DFT (PBEsol) gives PtSn4-type IrSn$_{4}$ (under biaxial strain of -2.4% in the (010) plane) (remark: doubtful) a density of states within about 0.2 eV of the Fermi level of 0.327 states/eV per atom. DFT-LDA gives hexagonal PbCdSe$_{2}$ (P6$_{3}$mc, #186) (-4.5% strain along the [11$\bar{2}$0] axis, no transverse cell relaxation) (remark: doubtful) a mean electron effective mass of 0.23 electron masses. DFT (PBEsol) gives tetragonal Cs$_{2}$CrClBr$_{5}$ (I4mm, #107) a density of states within about 0.2 eV of the Fermi level of 1.030 states/eV per atom, a spin polarisation near the Fermi level of 75.27 % and a largest spin moment on one atom of 2.293 μB. TM predicts that tetragonal Ca$_{2}$Ir$_{4}$ZnSi$_{3}$ (P$\bar{4}$m2, #115) (keeping the Ca$_{2}$Ir$_{4}$ZnGe$_{3}$ lattice) has a density of states within about 0.2 eV of the Fermi level of 0.343 states/eV per atom. PET-OMAD-S (machine-learned potential) gives tetragonal Mg$_{2}$Pb$_{2}$SnSe$_{5}$ (I4/mmm, #139) a volume of 25 Å³ per atom. PET-OMat-S (machine-learned potential) gives BaCaGeS4 (P21/m) (uniaxial strain ε = -1% along [100]) an energy relative to the unstrained cell of 0.392 meV/atom and a uniaxial stress, positive in tension of -0.475 GPa. RPA@PBEsol gives trigonal Fe$_{5}$Pb (P$\bar{3}$m1, #164) (spin-restricted) (remark: doubtful: it includes the strain energy of another functional's geometry) an energy relative to the ferromagnetic start of 527.9 meV per Fe atom. M06-2X gives Au4AlGa3Te8 (P1) a computed band gap of 3.8 eV.